We ran r2SCAN meta-GGA on a Zn atom (bonded to 4 O; 2.31 Å from the defect) at interstitial H (charge -1; as a hydroxyl; nearest metals Zn at 2.3 Å, Ga at 2.3 Å, Ga at 2.5 Å, Ga at 2.6 Å and Zn at 2.9 Å) in amorphous InGaZnO4 (remark: such values missed their lab check; a learned potential made the glass; it may ionize in a larger cell; metals trap two of the electrons, and in HSE06 such forms are almost never as stable as charge +1) and found that its quadrupole coupling C_Q of ⁶⁷Zn is -15.7 MHz and its field-gradient asymmetry η is 0.16.
When the cleavage of the Si–H bond in Si(SiH3)F2-H (Si cluster model) by aqueous OH⁻ (plus 3 explicit H2O, etchant conc. 1 M, proceeding associatively on a path other than the lowest found) is calculated with DLPNO-CCSD(T)/CBS//B3LYP-D4 plus ωB97M-V/SMD solvation (remark: this method missed its lab check; rough, as a constrained structure stands in for a saddle), the Gibbs energy barrier at 25 °C (largest rise from the reactants or any minimum reached first) is 80.2 kJ/mol.
When bulk SiGe (F-43m) in which 0.926% of the germanium sites are occupied by bismuth (impurity density 2.2×10²⁰ cm⁻³) (ordered alloy, periodically repeated neutral dopants, lattice constants fixed at the undoped r2SCAN values, no SOC) is calculated with r2SCAN meta-GGA (remark: the same calculation in HSE06 missed its lab check), the Fermi level above the valence band edge is 0.858 eV, the optical effective mass of the electrons is 0.352 m_e and the unscreened plasma energy is 0.922 eV.
When an isolated pair of neutral Cs and Lu atoms (lowest electronic state found, head-on collision, by centre-of-mass energy) is calculated with scalar-relativistic r2SCAN (remark: not checked against measurements), the distance of closest approach (at 1000 eV) is 0.744 Å and the distance of closest approach (at 3000 eV) is 0.550 Å.